Computed values

According to DFT (PBEsol), the point defect C_S in tungstenite (S₂W) in No. 194 (2H phase, experimental lattice constants, charge state 0, C_3v symmetry) has an average C–W bond length over 3 bonds to the defect C of 2.021 Å.